Task: estimate the r2SCAN+rVV10 result for HfO2:Sn (Pca2₁, Sn on 6.25% of cation sites) ((001) thin film under 0% biaxial strain, one quasirandom Hf30Sn2O64 supercell).
Answer: Sn effective coordination number 6.6, mean bond distance of Sn to its bonded neighbours 2.116 Å, Hf effective coordination number 6.8, mean bond distance of Hf to its bonded neighbours 2.131 Å, O effective coordination number 3.4 and mean bond distance of O to its bonded neighbours 2.129 Å